DFT results

Within PBEsol+DMFT, In2ZnTi3 [P4/mmm] is found to have a largest persistent d-electron local moment in the paramagnet of 0.464 μB, a largest instantaneous d-electron local moment of 1.750 μB and an effective mass enhancement of 1.471.

ZrVCN [P4/nmm] was studied in PBEsol+DMFT, where its largest persistent d-electron local moment in the paramagnet equals 0.243 μB, its largest instantaneous d-electron local moment equals 1.781 μB and its effective mass enhancement equals 1.254.

Within PBEsol+DMFT, Fe2MnPd [Cmmm] (remark: not the ground state) is found to have a largest persistent d-electron local moment in the paramagnet of 3.197 μB and a largest instantaneous d-electron local moment of 3.454 μB.

β-MoB [Cmcm] ((100) in-plane biaxial strain of +3.6%, no out-of-plane cell relaxation) was studied in PBEsol+DMFT, where its largest persistent d-electron local moment in the paramagnet equals 0.064 μB, its largest instantaneous d-electron local moment equals 1.732 μB and its effective mass enhancement equals 1.098.

PdCu2 [P-3m1] was studied in PBEsol+DMFT, where its largest persistent d-electron local moment in the paramagnet equals 0.020 μB, its largest instantaneous d-electron local moment equals 0.617 μB and its effective mass enhancement equals 1.020.

Within PBEsol+DMFT, Ni7Mn [Fm-3m] is found to have a largest persistent d-electron local moment in the paramagnet of 3.585 μB and a largest instantaneous d-electron local moment of 3.734 μB.

PdTeBr2 [P21/m] was studied in PBEsol+DMFT, where its largest persistent d-electron local moment in the paramagnet equals 0.020 μB and its largest instantaneous d-electron local moment equals 0.751 μB.

Within PBEsol+DMFT, Ni2CuIn [P4/mmm] is found to have a largest persistent d-electron local moment in the paramagnet of 0.056 μB, a largest instantaneous d-electron local moment of 0.966 μB and an effective mass enhancement of 1.358.

Within PBEsol+DMFT, RhNi3 [Pm-3m] is found to have a largest persistent d-electron local moment in the paramagnet of 0.264 μB, a largest instantaneous d-electron local moment of 1.228 μB and an effective mass enhancement of 1.817.

Within PBEsol+DMFT, Si2MoVN4 [P3m1] is found to have a largest persistent d-electron local moment in the paramagnet of 0.412 μB, a largest instantaneous d-electron local moment of 1.820 μB and an effective mass enhancement of 1.447.

CuF3 [P6322] ((10-10) in-plane biaxial strain of -3%, no out-of-plane cell relaxation) was studied in PBEsol+DMFT, where its largest persistent d-electron local moment in the paramagnet equals 1.777 μB and its largest instantaneous d-electron local moment equals 1.829 μB.

V2RbCsAs4 [F-43m] was studied in PBEsol+DMFT, where its largest persistent d-electron local moment in the paramagnet equals 0.282 μB, its largest instantaneous d-electron local moment equals 1.862 μB and its effective mass enhancement equals 1.282.

Nb10SnPb [C2/m] (-2.25% uniaxial strain along [100]) was studied in PBEsol+DMFT, where its largest persistent d-electron local moment in the paramagnet equals 0.142 μB, its largest instantaneous d-electron local moment equals 1.751 μB and its effective mass enhancement equals 1.115.

Within PBEsol+DMFT, AlNi4ZnP [P4/mmm] is found to have a largest persistent d-electron local moment in the paramagnet of 0.072 μB, a largest instantaneous d-electron local moment of 0.973 μB and an effective mass enhancement of 1.281.

Within PBEsol+DMFT, TiAgNaRb2Se4 [C222] (at a pressure of 8 GPa) is found to have a largest persistent d-electron local moment in the paramagnet of 0.062 μB and a largest instantaneous d-electron local moment of 1.523 μB.

CoSi [Pnma] (-0.5% strain applied along the [010] axis) was studied in PBEsol+DMFT, where its largest persistent d-electron local moment in the paramagnet equals 0.188 μB, its largest instantaneous d-electron local moment equals 1.337 μB and its effective mass enhancement equals 1.428.

anti-CdI2-type Ti2O (-1% strain applied along the [1-100] axis) was studied in PBEsol+DMFT, where its largest persistent d-electron local moment in the paramagnet equals 0.091 μB, its largest instantaneous d-electron local moment equals 1.575 μB and its effective mass enhancement equals 1.221.

CrZr2N [P-3m1] was studied in PBEsol+DMFT, where its largest persistent d-electron local moment in the paramagnet equals 3.198 μB and its largest instantaneous d-electron local moment equals 3.571 μB.

Within PBEsol+DMFT, TaTiMg2N4 [P2/m] is found to have a largest persistent d-electron local moment in the paramagnet of 0.067 μB, a largest instantaneous d-electron local moment of 1.341 μB and an effective mass enhancement of 1.075.